hexagonal GaN, iron–magnesium complex (Fe(Ga)–Mg(Ga)), charge 0, spin 2, about Cs symmetry, nucleus: N with 1 Fe at 1.93 Å and 3 Ga at 1.96 to 1.98 Å, 1.93 Å from the atom with the most spin by DD-PBE0 on HSE06 geometries -> a_iso(¹⁴N) 5.90 MHz, dipolar hyperfine coupling T of ¹⁴N (A∥ = A_iso + 2T) 1.39 MHz, net spin within the atom's Voronoi cell 0.144 electrons
W substituting for Ti at the head-to-tail 90° (101) domain wall in tetragonal PbTiO₃, charge +2, defect at (0.5, 0.5, 0.5) of the non-polar parent's cell, one defect per 89 Å² of wall by r²SCAN+rVV10 (remark: not checked against measurements; the periodic cell distorts the wall's potential step; uncorrected for its images' field, which can attract the wall) -> binding energy between defect and domain wall, E_b > 0 for attraction 0.103 eV, absolute energy difference between the two domains 0.001 eV
CHCHCH* dissociation to C₂H₂* and CH* on the mixed Ni/Si termination of NiSi(010) (b < a < c setting) by rev-vdW-DF2 (remark: this method missed its lab check; the barrier may be too low, as DFT didn't follow the whole path) -> energy barrier for the surface reaction from the adsorbed initial state 0.92 eV
β-Si3N4(0001) with 6.0 NH2 and 6.0 NH per nm², C atom (bonded to 3 H and O; one of 4 alike) of intact adsorbed Ti(OMe)4, coverage 0.67 per nm² by r²SCAN on r²SCAN+rVV10 geometries -> net Bader charge of the carbon atom in the ground state 0.56 e, C Bader charge (core-hole state, incl. hole charge) -0.54 e, ΔN_Bader of the adsorbate (core-hole state minus ground state, overestimates charge transfer) 0.07, max–min spread in initial-state C 1s chemical shifts among like atoms 0.16 eV
O-deficient orthorhombic Pca2_1 Hf₀.₅Zr₀.₅O₂ with uncompensated vacancies on 1.56% of the O sites, clamped to the polar phase's (111) plane at -2% biaxial strain, in its own lowest orientation, one quasi-random Hf16Zr16O63 cell by r²SCAN+rVV10 (remark: not checked against measurements) -> shortest edge length of the pseudo-cubic unit cell 5.012 Å, b_pc (a_pc ≤ b_pc ≤ c_pc) 5.018 Å, longest pseudocubic axis 5.202 Å
cubic HfN (Fm3̄m), substitutional Al on the Hf site at the coherent (111) twin boundary with the mirror plane on the cation layer by PBEsol on r²SCAN geometries (remark: not checked against measurements) -> E_seg at the site nearest the fault plane, negative for binding 1.344 eV, E_seg at the most stable site near the fault, negative for binding -0.108 eV
gas-phase silylation MnCp2 + SiH4 → Mn(SiH3)Cp + CpH by ωB97X-D3(BJ) -> Mn-Si distance (new bond, first product) 2.50 Å, Mayer bond order of the new Mn-Si bond in the first product 0.94, Hirshfeld atomic charge of manganese in product 1 0.34 e, d(H–C) of the new bond in the second product 1.11 Å, Mayer bond order between the newly bonded H and C atoms in the second product 0.92
pristine (111) facet of Pt, ordered monolayer of the carboxylic acid C7H6O2 (R-COOH → RCOO* + ½ H2, R = phenyl), 3.75 molecules per nm², 1 per cell by optB88-vdW on rev-vdW-DF2 geometries (remark: this kind of calculation missed its lab check; such changes were mostly too negative; noisy by about 0.05 eV) -> work function shift ΔΦ on coating -2.05 eV
atomic O on the Co/Si-terminated CoSi(100) surface, the most weakly bound atom of an adsorbed layer of 5.1 O atoms/nm² (4 per cell), with the others left on the surface, most stable site by rev-vdW-DF2 -> maximum host displacement Δr_max due to all O atoms in the cell 0.39 Å, host-lattice strain energy per cell due to all O atoms 1.20 eV
adsorbed Mo(PF₃)₆ on Si-terminated tetragonal MoSi₂(112) by detailed balance with unit sticking on r²SCAN+rVV10//rev-vdW-DF2 (remark: the same calculation in rev-vdW-DF2 missed its lab check on binding energies) -> base-10 logarithm of the desorption rate constant in s⁻¹ at 200 °C 11.6, base-10 logarithm of the desorption rate constant in s⁻¹ at 300 °C 12.5, base-10 logarithm of the desorption rate constant in s⁻¹ at 400 °C 13.2
atomic nitrogen adsorbed on the Ir(111) surface with 3.1 preadsorbed acetylacetonate ligands per nm², 1.61 nm² cell, acac: acetylacetonate by r²SCAN+rVV10//rev-vdW-DF2 (remark: the same calculation in rev-vdW-DF2 missed its lab check on clean surfaces; the layer rearranges into a lower form than its reference; the search may have missed a lower arrangement of the layer; the clean surface's cell may differ in width) -> weakening of adsorption relative to the clean surface (positive if weaker) 0.28 eV
the reactant complex of the gas-phase ligand exchange TaCp(CO)4 + Al(CH3)3 → Ta(CH3)(CO)4 + Al(CH3)2Cp, singlet by PBE0-D3(BJ)//ωB97X-D3(BJ) (remark: not checked against measurements) -> 298 K enthalpy referenced to the isolated reactants -33.5 kJ/mol
reconstructed clean m-HfO₂(001) surface, subsequently with S substituted for O at 0.9 nm⁻², recoil ejection of HfS from the surface, kick along the outward normal to the group HfS as a whole with ligands that it shared with its neighbours, which has 5 Hf-O and 2 S-Hf bonds to the surface and whose Hf lies 0.88 Å below the highest atom, 1.06 nm² cell at 0 K by HSE06 on r²SCAN geometries (remark: not checked against measurements) -> energy to remove a neutral HfS fragment to infinity without any relaxation 23.25 eV
zinc-blende Ge₀.₅Si₀.₅, nitrogen interstitial defect (Nᵢ), ordered model, charge +1, no free-carrier scattering by HSE06 (partly with r²SCAN force constants) + T-matrix and Boltzmann transport (remark: the same calculation in r2SCAN missed its lab check on dopants that give free carriers; rough, as its electronic state depends on the k-points; the real, disordered material conducts heat much less well) -> threshold defect concentration (10% decrease in lattice thermal conductivity κ_lat, 300 K) 1.4e+18 cm^-3, threshold defect concentration (50% decrease in lattice thermal conductivity κ_lat, 300 K) 3.3e+19 cm^-3
rutile TiO2 with 1 Pb for Ti and 2 interstitial H in 16 formula units, lowest arrangement found, stress-free, space group P1, the ideal rutile cell's axes a ≤ b, single domain at 0 K and fixed strain by DFT (LDA) (remark: the same calculation in r2SCAN+rVV10 missed its lab check; the rutile cell can't hold a distortion that may lower it; the gap is narrow, which makes responses unsure; undoped rutile TiO2 comes out much too soft) -> minimum principal static relative permittivity 95.6, second-largest principal static dielectric constant 103, ε_static (largest eigenvalue) 152
N-decorated Σ5 (310)[001] symmetric tilt grain boundary in bcc W, 1.26 solute atoms per nm² by RPBE (remark: the same calculation in r2SCAN missed its lab check) -> lowest segregation energy E_seg,min with respect to the most stable solute site in bulk W (negative if bound) -2.27 eV
otherwise hydrogen-terminated Si(110) surface, band of the bend of SiH bonded to three Si (8 modes per cell) at the reacting site after the step GeCl4(g) → GeCl3* + Cl* (at two bonded surface atoms (bare Si and bare Si)), 1.3 nm² cell by r²SCAN+rVV10 (remark: the product may have lower forms) -> min. harmonic freq. in the band 603 cm-1, ν̃_harm of the band's highest-wavenumber component 664 cm-1
the reaction Rh(EtCp)(chd)(g) + 7 NH3(g) → Rh(s) + C6H6(g) + 7 HCN(g) + 25/2 H2(g), chd: 1,3-cyclohexadiene by ωB97M(2) with measured sublimation enthalpies (remark: the same calculation in ωB97M-V missed its lab check) -> reaction enthalpy at 298 K 12.54 eV
α-cristobalite SiO2(101) with 4.9 single silanols per nm², band of the Si-O stretch of O bonded to Mg and Si (one mode per cell) at the reacting site after the step Mg-O-H* + Hf(NMe2)4 → Mg-O-Hf(NMe2)3* + HNMe2 (earlier: MgCp2 binds at O-H and loses Cp as CpH, then H2O replaces the grafted group's Cp with OH, releasing CpH), 1.6 nm² cell by rev-vdW-DF2 (remark: the product may have lower forms) -> avg. bond length (stretching bonds) 1.583 Å
amorphous In-Ga-Zn oxide (In:Ga:Zn = 2:1:3), Zn atom (bonded to 4 O; 2.55 Å from the defect) at an O vacancy (charge +2; the missing O was bonded to 2 In and 2 Zn; nearest metals In at 2.4 Å, In at 2.4 Å, Zn at 2.6 Å, Zn at 3.4 Å and Zn at 3.5 Å) by LAK on r²SCAN geometries (remark: such values missed their lab check; a learned potential made the glass) -> ⁶⁷Zn quadrupolar coupling constant C_Q 27.7 MHz
4H-SiC, gallium–silicon complex (Ga(Si)–Si(C)), 4H polytype, charge 0, spin 1/2, on the hexagonal site of Si and the quasi-cubic site of C, about Cs symmetry, nucleus: Ga with 3 C at 1.95 to 1.96 Å and 1 Si at 2.29 Å, part of the defect, 2.29 Å from the atom with the most spin by DD-PBE0 on HSE06 geometries -> ⁶⁹Ga nuclear quadrupole coupling eQV_zz/h 48.9 MHz, net spin within the atom's Voronoi cell 0.152 electrons
β-Ga₂O₃ (C2/m), indium–lithium complex (In(Ga)–Li(Ga)), charge -1, spin 1/2, on the Ga site with 4 O at a mean 1.84 Å and the Ga site with 6 O at a mean 2.00 Å, about C1 symmetry, nucleus: Ga with 6 O at 1.92 to 2.07 Å, 1.98 Å from the atom with the most spin by DFT-HSE06 (remark: the isotropic part lacks core polarization) -> ⁶⁹Ga isotropic hyperfine coupling -71.3 MHz, ⁶⁹Ga anisotropic hyperfine parameter b (A∥ = a + 2b) -0.75 MHz
bixbyite In2O3 (Ia-3), Mg on In's site next to Si on In's site, charge 0, C1 symmetry, local vibrational mode: the 2nd highest of 6 found about its light atoms, mainly a stretch of O-Si by RPBE at r²SCAN's lattice (remark: its lab check passed, but had no case like this; the structure may be metastable in r2SCAN; further local modes may be missing) -> harmonic vibrational frequency 733 cm-1
zinc-blende BP (F-43m), interstitial C, neutral, 1e20 defects/cm³ by r²SCAN + T-matrix and Boltzmann transport (remark: this method missed its lab check) -> ⟨τ_ph-def⁻¹⟩ at 1.5 THz (IFC perturbation only) 0.43 ns⁻¹, ⟨τ_ph-def⁻¹⟩ at 2 THz (IFC perturbation only) 1.5 ns⁻¹, ⟨τ_ph-def⁻¹⟩ at 3 THz (IFC perturbation only) 12 ns⁻¹, ⟨τ_ph-def⁻¹⟩ at 4 THz (IFC perturbation only) 78 ns⁻¹, ⟨τ_ph-def⁻¹⟩ at 6 THz (IFC perturbation only) 180 ns⁻¹, ⟨τ_ph-def⁻¹⟩ at 8 THz (IFC perturbation only) 110 ns⁻¹